First-principles data

With DFT-PBEsol, we obtain for Co2Pt2Cu3 in R3m a DOS within ~0.4 eV of E_F of 0.871 states/eV per atom, a spin polarization near the Fermi level of -56.91 % and a maximum local spin moment of 1.755 Bohr magnetons.

Calculations on Ag2HgGeTeSSe2 in P1, #1 with DFT-PBEsol yield a ΔH_mix relative to Ag2HgGeS2Se2 (C2) and Ag2HgGeTe2Se2 (C2) of 7.481 meV/atom.

Calculations on Mo2Co3NiSi6 in Pm, #6 with DFT-r2SCAN yield a V/N of 13 Å³ per atom.

With DFT-HSE06, we obtain for the Cs4RuO4 (010) surface in C2/m, #12 (9.9-Å-thick slab) a specific surface energy of 0.4 J/m².

With DFT-HSE06, we obtain for Sc2MnFeCGe2 in Cm, #8 a DOS within ~0.2 eV of E_F of 0.359 states/eV per atom, a spin polarization near the Fermi level of 27.41 % and a maximum local spin moment of 2.668 Bohr magnetons.

Calculations on the ordered Mg0.5Cd0.5S0.5Se0.5 (11-20) surface in P3m1, #156 (8.3-Å-thick slab) with mBEEF yield a conduction band minimum below the vacuum level of 3.7 eV.

Calculations on a Li_Cu center (site 2 of 2) in Cu3Sn in I4/mmm, #139 (1 out of 24) with DFT-PBEsol yield a DOS within ~0.4 eV of E_F of 0.275 states/eV per atom.

Calculations on the ordered In0.4Al0.6P (100) surface in C2, #5 (4.4-Å-thick slab) with DFT-PBEsol yield a conduction band minimum below the vacuum level of 4.0 eV.

Calculations on the Au6CuAl2 (010) surface in Fmmm, #69 (11.2-Å-thick slab) with r2SCAN+D3(BJ)-ATM yield a DOS within ~0.2 eV of E_F of 0.277 states/eV per atom.

With HSE12s, we obtain for a Zr_Fe center in L12 FePd3 (1 out of 8) a DOS within ~0.4 eV of E_F of 0.363 states/eV per atom, a spin polarization near the Fermi level of -31.56 % and a maximum local spin moment of 4.045 Bohr magnetons.

With SCAN+rVV10, we obtain for the Cu2HgGeSTe3 (010) surface in Cm, #8 (8.5-Å-thick slab) (remark: doubtful: it includes the strain energy of another functional's geometry) a specific surface energy of 0.5 J/m².

Calculations on Ti6RuCu5 in Cmm2, #35 with PET-MAD-S 1.6 (machine-learned potential) yield a K_0 of 128 GPa.

Calculations on the W4Rh5Zn (110) surface in P4/mmm, #123 (7.8-Å-thick slab) with DFT-r2SCAN (remark: doubtful) yield a DOS within ~0.2 eV of E_F of 0.918 states/eV per atom.

Calculations on La2W3O12 in C2/c with DFT-r2SCAN yield a heat of formation of -2.9 eV per atom. When it is measured, the formation enthalpy is -4540 kJ/mol.

Calculations on a (010) film of PtAg3 (about 8 Å thick ({110} on the underlying cubic axes), with Cd for the outermost Ag) with DFT-PBEsol yield a work function φ of 4.1 eV.

Calculations on Se substituting for Br (next to 6 K) in CsK2Br3 in P-3m1 (1 in 12) with r2SCAN+rVV10 yield a total spin magnetic moment of the cell of 1 Bohr magnetons and a maximum local spin moment of 0.813 Bohr magnetons.